learned potential, on a structure that it relaxed and DFT didn't gives trigonal V6TlS8(11-20) (P-3) a ΔE_H* (MLFF energy and relaxation, not DFT-relaxed) of -0.35 eV.

learned potential, on a structure that it relaxed and DFT didn't predicts that hexagonal NbTiB4(10-12) (P6/mmm) has a ΔE_H* (MLFF energy and relaxation, not DFT-relaxed) of -0.80 eV, a MLIP adsorption energy of OH at the MLIP-relaxed geometry, without DFT relaxation of -1.39 eV and an adsorption energy difference (H minus OH) from a machine-learning interatomic potential at its own optimized geometry without DFT reoptimization of 0.60 eV.

learned potential, on a structure that it relaxed and DFT didn't predicts that the (100) surface of Pd2InAl (P21) has a ΔE_H* (MLFF energy and relaxation, not DFT-relaxed) of 0.23 eV, a MLIP adsorption energy of CO at the MLIP-relaxed geometry, without DFT relaxation of -0.74 eV and an adsorption energy difference (H minus CO) from a machine-learning interatomic potential at its own optimized geometry without DFT reoptimization of 0.96 eV.

learned potential, on a structure that it relaxed and DFT didn't predicts that hexagonal InPtSc(11-21) (P-62m) has a ΔE_H* (MLFF energy and relaxation, not DFT-relaxed) of -0.53 eV, a MLIP adsorption energy of CH3 at the MLIP-relaxed geometry, without DFT relaxation of 0.32 eV and an adsorption energy difference (H minus CH3) from a machine-learning interatomic potential at its own optimized geometry without DFT reoptimization of -0.84 eV.

learned potential, on a structure that it relaxed and DFT didn't predicts that hexagonal OsRe4TiN2(0001) (P-6m2) has a ΔE_H* (MLFF energy and relaxation, not DFT-relaxed) of -1.14 eV, a ΔE_O* (MLFF energy and relaxation, not DFT-relaxed) of -2.27 eV and an E_ads(H) − E_ads(O) from an MLIP (MLIP-relaxed structure, no DFT relaxation) of 1.13 eV.

learned potential, on a structure that it relaxed and DFT didn't gives tetragonal CoLaSi(001) (P4/nmm) a ΔE_H* (MLFF energy and relaxation, not DFT-relaxed) of -0.13 eV, a ΔE_N* (MLFF energy and relaxation, not DFT-relaxed) of -1.10 eV and an E_ads(H) − E_ads(N) from an MLIP (MLIP-relaxed structure, no DFT relaxation) of 0.97 eV.

learned potential, on a structure that it relaxed and DFT didn't gives trigonal Cu2YP2(01-11) (P-3m1) a ΔE_H* (MLFF energy and relaxation, not DFT-relaxed) of -0.22 eV, a MLIP adsorption energy of CH3 at the MLIP-relaxed geometry, without DFT relaxation of 0.36 eV and an adsorption energy difference (H minus CH3) from a machine-learning interatomic potential at its own optimized geometry without DFT reoptimization of -0.59 eV.

learned potential, on a structure that it relaxed and DFT didn't predicts that hexagonal GaCu3(10-10) (P6_3/mmc) has a ΔE_H* (MLFF energy and relaxation, not DFT-relaxed) of -0.13 eV, a MLIP adsorption energy of CH3 at the MLIP-relaxed geometry, without DFT relaxation of 0.90 eV and an adsorption energy difference (H minus CH3) from a machine-learning interatomic potential at its own optimized geometry without DFT reoptimization of -1.04 eV.

learned potential, on a structure that it relaxed and DFT didn't predicts that tetragonal CdCuTi2(001) (P4mm) has a ΔE_H* (MLFF energy and relaxation, not DFT-relaxed) of -0.34 eV, a MLIP adsorption energy of CH3 at the MLIP-relaxed geometry, without DFT relaxation of 0.99 eV and an adsorption energy difference (H minus CH3) from a machine-learning interatomic potential at its own optimized geometry without DFT reoptimization of -1.33 eV.

learned potential, on a structure that it relaxed and DFT didn't predicts that the (110) surface of Heusler ScCu2Ga (Fm-3m) has a ΔE_H* (MLFF energy and relaxation, not DFT-relaxed) of -0.90 eV, a MLIP adsorption energy of CH3 at the MLIP-relaxed geometry, without DFT relaxation of -0.12 eV and an adsorption energy difference (H minus CH3) from a machine-learning interatomic potential at its own optimized geometry without DFT reoptimization of -0.78 eV.

learned potential, on a structure that it relaxed and DFT didn't predicts that tetragonal CuHfGe2(001) (P4/nmm) has a ΔE_H* (MLFF energy and relaxation, not DFT-relaxed) of -0.18 eV, a MLIP adsorption energy of CH3 at the MLIP-relaxed geometry, without DFT relaxation of 0.22 eV and an adsorption energy difference (H minus CH3) from a machine-learning interatomic potential at its own optimized geometry without DFT reoptimization of -0.40 eV.

learned potential, on a structure that it relaxed and DFT didn't gives monoclinic RhTcNb2As2(10-1) (P2_1/m) a ΔE_H* (MLFF energy and relaxation, not DFT-relaxed) of -0.66 eV, a ΔE_N* (MLFF energy and relaxation, not DFT-relaxed) of -1.13 eV and a ΔE_O* (MLFF energy and relaxation, not DFT-relaxed) of -1.20 eV.

learned potential, on a structure that it relaxed and DFT didn't gives tetragonal NiErBC(111) (P4/nmm) a ΔE_H* (MLFF energy and relaxation, not DFT-relaxed) of -0.83 eV, a ΔE_C* (MLFF energy and relaxation, not DFT-relaxed) of 2.51 eV, a ΔE_O* (MLFF energy and relaxation, not DFT-relaxed) of -1.03 eV and a MLIP adsorption energy of CO at the MLIP-relaxed geometry, without DFT relaxation of -1.55 eV.

learned potential, on a structure that it relaxed and DFT didn't predicts that tetragonal PtLaGeSi2(100) (P4/nmm) has a ΔE_H* (MLFF energy and relaxation, not DFT-relaxed) of -0.42 eV, a MLIP adsorption energy of CH3 at the MLIP-relaxed geometry, without DFT relaxation of 0.31 eV and an adsorption energy difference (H minus CH3) from a machine-learning interatomic potential at its own optimized geometry without DFT reoptimization of -0.73 eV.

learned potential, on a structure that it relaxed and DFT didn't gives the (10-10) surface of Cu2Cd Laves phase (P63/mmc) a ΔE_H* (MLFF energy and relaxation, not DFT-relaxed) of -0.15 eV, a MLIP adsorption energy of CH3 at the MLIP-relaxed geometry, without DFT relaxation of 1.01 eV and an adsorption energy difference (H minus CH3) from a machine-learning interatomic potential at its own optimized geometry without DFT reoptimization of -1.15 eV.

learned potential, on a structure that it relaxed and DFT didn't gives orthorhombic Pd8NbTi(001) (Amm2) a ΔE_H* (MLFF energy and relaxation, not DFT-relaxed) of -0.48 eV, a MLIP adsorption energy of OH at the MLIP-relaxed geometry, without DFT relaxation of 0.43 eV and an adsorption energy difference (H minus OH) from a machine-learning interatomic potential at its own optimized geometry without DFT reoptimization of -0.92 eV.